First-principles data

gas-phase negative ion formation via e⁻ + FeCl₂(CO)₄ → FeCl(CO)₄ + Cl⁻ / PBE0-D3(BJ)//ωB97X-D3(BJ) (remark: not checked against measurements) / 0 K thermochemical limit for the reaction -1.12 eV
β-phase Ga₂O₃(010) surface after hydroxylation, with areal densities of 5.8 nm⁻² for terminal OH and 5.8 nm⁻² for bridging OH, reaction O-H* + O-GaMe2* → (O)2GaMe* + CH4 (later ligand exchange; following O-H* + GaMe3 → O-GaMe2* + CH4; the grafted Ga is bonded to one O and one OH of the surface), 1.37 nm² cell / transition-state theory on ωB97M-V//r2SCAN+rVV10 (remark: r2SCAN+rVV10 missed its lab check on barriers) / log10[k(100 °C)/s⁻¹] 2.3 / log10[k(200 °C)/s⁻¹] 4.7 / log10[k(300 °C)/s⁻¹] 6.2 / log10[k(400 °C)/s⁻¹] 7.4
surface obtained by adsorbing 6.0 HF per nm² on bare a-InGaZnO₄, removal of one surface atom as ZnF2(g), 1.16 nm² cell / rev-vdW-DF2//r2SCAN+rVV10 (remark: not checked against measurements; a rebuilt layer, which a real surface needn't reach; an upper bound; one patch of a glass that a learned potential made) / lowest removal energy found among the sites, with any ligands supplied by the surface 3.55 eV
reaction Al(CH₃)F* → AlF* + CH₃* on Al-terminated γ-TiAl(110) / RPBE//rev-vdW-DF2 (remark: only an estimate, as no saddle converged) / forward activation barrier from the adsorbed reactant 0.52 eV
amorphous HfO2 with 6.7 OH per nm², reaction [CHO2]* + HfCl4 → Cl* + [CHO2]HfCl3* at a full inhibitor layer of HCOOH (bound by HCOOH + OH* → CHO2* + H2O; 6.7 per nm²), less one molecule per cell,, 1.19 nm² cell, gas at 10 Pa / transition-state theory on optB88-vdW//r2SCAN+rVV10 (remark: not checked against measurements; from a constrained structure, not a true saddle; one patch of a glass that a learned potential made; with estimated vibrations) / log10 of the first-order rate constant for reaction of the adsorbed species, in s⁻¹, at 250 °C 9.7
Rh (111), bare, reaction BuSH → SBu* + H* (by S-H scission; BuSH = butanethiol), 0.99 nm² cell / r2SCAN+rVV10 (remark: not checked against measurements; r2SCAN+rVV10's magnetism here may be an artefact) / ΔEr for forming the adsorbed products from the non-interacting reactants, with the surface annealed -3.16 eV
Co (0001), bare, tetrakis(dimethylamido)hafnium adsorbed on a full inhibitor layer of (dimethylamino)trimethylsilane (bound by SiMe3(NMe2) → SiC5H14N* + ½ H2; 2.0 per nm²), 1.47 nm² cell / optB88-vdW//r2SCAN+rVV10 (remark: not checked against measurements) / adsorption energy for molecular (undissociated) adsorption, negative if favorable -1.10 eV
Si₂Ge≡Ge• centre near the SiO₂/relaxed Si₀.₂₅Ge₀.₇₅(001) interface, 1.4 Å into the Si0.25Ge0.75 from interface 1, total charge 0, reaction: Ge• + H2 → Ge-H + H / RPBE (remark: one path at one site in one model; the released atom ends up bonded, not free; the same calculation in HSE06 missed its lab check) / relative energy of the initial state (zero: separated neutral dangling bond and H₂ gas molecule) 0.48 eV / transition-state energy relative to the isolated neutral dangling bond and gas-phase H₂ 1.97 eV / reaction energy ΔEr with non-interacting reactants and non-interacting products 1.77 eV
imidazole adsorbed on bare TiN(100), coverage 0.86 per nm², intact / vdW-DF2 (remark: the same calculation in r2SCAN+rVV10 missed its lab check) / adsorption energy, negative when adsorption is favourable -0.96 eV
amorphous oxide of In and Ga in the atomic ratio 3:1, O atom (of a hydroxyl; neighbours In at 2.19 Å (which has 6 O), In at 2.29 Å (6 O), In at 2.33 Å (6 O); H at 0.992 Å; 0.99 Å from the defect) at interstitial H (charge +1; as a hydroxyl; nearest metals In at 2.7 Å, In at 2.8 Å, In at 2.8 Å, In at 3.0 Å and In at 3.0 Å), 1 eV broadening, energy scale calibrated to ZnO's measured peak / r2SCAN with a full core hole (remark: not checked against measurements; a learned potential made the glass; includes a lasting rearrangement of the glass) / O K-edge XAS peak cross-section (1st of 2 peaks) 0.63 Mb / O K-edge XAS peak cross-section (peak 2 of 2) 1.49 Mb
NiBe (Pm-3m), r2SCAN structure / r2SCAN (remark: the lattice has imaginary phonons at 295 K in one or more functionals) / ρλ at constant λ 7.63 ×10⁻¹⁶ Ω m²
gas-phase reaction GaCl(OH)2 → Ga(OH)2 + Cl / a collision-limit estimate on CCSD(T)//PBE0-D3(BJ) (remark: not checked against measurements) / common logarithm of an upper bound on the high-pressure-limit rate constant in s⁻¹ at 200 °C -29.3 / common logarithm of an upper bound on the high-pressure-limit rate constant in s⁻¹ at 300 °C -21.2 / common logarithm of an upper bound on the high-pressure-limit rate constant in s⁻¹ at 400 °C -15.6
the gas-phase reaction Ge(OEt)4 → GeH(OEt)3 + MeCHO / r2SCAN-D4//PBE0-D3(BJ) (remark: not checked against measurements) / enthalpy of activation, ΔH‡, at T = 298 K for one step 231.0 kJ mol⁻¹
adsorbed CCC on Al-terminated θ-CuAl₂(001) / r2SCAN+rVV10//rev-vdW-DF2 (remark: the same calculation in rev-vdW-DF2 missed its lab check; the surface itself rearranges) / formation energy ΔEf with respect to gaseous CH₄ and H₂ 6.08 eV
Mg at the Σ3 symmetric tilt boundary with (111) boundary plane and [1-10] tilt axis in fcc Al, one solute atom per 0.83 nm² / RPBE (remark: only its sign in r2SCAN was checked against measurements) / ΔW_sep per solute atom (Rice-Wang), solute at the most stable site of either fracture surface, negative for embrittlement -0.25 eV
the gas-phase dissociation Sc(NCO)3 → Sc(NCO)2 + NCO / PBE0-D3(BJ)//ωB97X-D3(BJ) (remark: not checked against measurements) / bond dissociation energy at 0 K 5.21 eV
gas-phase dissociative electron attachment e⁻ + Et2S2 → CH3CH2SS⁻ + C2H5, parent molecule: diethyl disulfide / B2GP-PLYP-D3(BJ)//ωB97X-D3(BJ) (remark: not checked against measurements) / 0 K thermochemical limit for the reaction 0.72 eV
H diffusion into the Al/Ni-terminated NiAl(110) surface, 1.4 H atoms/nm², from its most stable site up to 2.15 Å deep to that 2.15 to 4.3 Å deep, no tunneling / RPBE + harmonic transition-state theory on rescaled rev-vdW-DF2 geometries and vibrations (remark: not checked against measurements) / log₁₀(k/s⁻¹) at 200 °C 6.7 / log₁₀(k/s⁻¹) at 300 °C 7.8 / log₁₀(k/s⁻¹) at 400 °C 8.6
tetragonal P42/nmc ZrO₂ with Gd and Nb substituting 12.5% and 12.5% of the cations, respectively, stress-free, one quasi-random Zr24Gd4Nb4O64 cell / r2SCAN+rVV10 / density 6.380 g cm⁻³ / effective polar-mode frequency 245 cm⁻¹
bare silicon (001) surface with a 2×1 reconstruction, band of the antisymmetric Si-H stretch of SiH2 bonded to two Ge (one mode per cell) at the reacting site after the step SiH2(g) → SiH2* (at neighbouring atoms of two dimers in one row (bare Ge and bare Ge)), 2.4 nm² cell / rev-vdW-DF2 (remark: the product may have lower forms) / harmonic wavenumber 2104 cm⁻¹
rhombohedral BaTiO3 (R3m), interstitial B / DD-RSH-CAM (remark: this charge state isn't settled) / nearest-neighbor B-O distance (charge state +3) 1.34 Å / nearest-neighbor B-O distance (charge state +2) 1.35 Å / nearest-neighbor B-O distance (charge state -1) 1.24 Å
theta-alumina, point defect V_Al, in its lowest form at each charge / HSE06 (remark: the supercell may bias an open shell's anisotropy; not checked against measurements) / algebraically smallest eigenvalue of Pij, the elastic dipole tensor, in the -2 charge state with EF at the valence-band edge (positive if the crystal expands) -18.6 eV / elastic dipole tensor, middle principal component, q = -2, EF at VBM, positive if the defect expands the lattice 2.3 eV / largest principal value of the elastic dipole tensor in charge state -2 with the Fermi level at the VBM (positive for lattice expansion) 10.7 eV
Ta (110), bare, reaction HfCl4 → HfCl2* + Cl* + Cl* (in which further bonds part too), 1.23 nm² cell, gas at 10 Pa / transition-state theory on optB88-vdW//r2SCAN+rVV10 (remark: r2SCAN+rVV10 missed its lab check on sticking probabilities; a higher saddle may lie on the way) / log10 of the first-order rate constant for reaction of the adsorbed species, in s⁻¹, at 250 °C 12.7 / log10 of the probability of reaction per gas-surface collision at 250 °C 0.0
C₂H₄ on the bare ruthenium (0001) surface, coverage 0.99 per nm², intact / RPBE / shortest adsorbate–surface C–Ru distance 2.21 Å